First-principles data

Within PBEsol on HSE06 geometries, a defect pair of a substitutional Zn impurity at the In site and H in an interstitial position in bixbyite diindium trioxide (Ia-3, No. 206) (charge +1, spin 1/2, on the In site with 6 O at a mean 2.19 Å, about C1 symmetry, nucleus: In with 6 O at 2.13 to 2.29 Å, 4.79 Å from the atom with the most spin) (remark: the sign means little, as η is near 1) is found to have a C_Q(¹¹⁵In) of -94.1 MHz.
A defect pair of a substitutional Si impurity at the Ga site and an In-site vacancy in monoclinic indium gallium zinc oxide (InGaZnO4) (P2/m, No. 10) (Ga and Zn ordered in rows, charge -1, spin 1/2, on the In site with 6 O at a mean 2.19 Å, about C1 symmetry, nucleus: In with 6 O at 2.09 to 2.25 Å, 2.24 Å from the atom with the most spin) was studied in PBEsol on HSE06 geometries, where its C_Q(¹¹⁵In) equals 141 MHz and its Voronoi atomic spin population ρ equals -0.005 electrons.